Crystal  Case  Theory  Remark  Parent bulk phase energy with the monoclinic (P21/c) bulk set to zero [meV per cation]
a free-standing (111) film of 5 cation layers cut from non-polar orthorhombic (Pbcn) ZrO2  indexed on a 5.0 × 5.6 × 5.2 Å cell, bare  r2SCAN+rVV10  not checked against measurements  142.5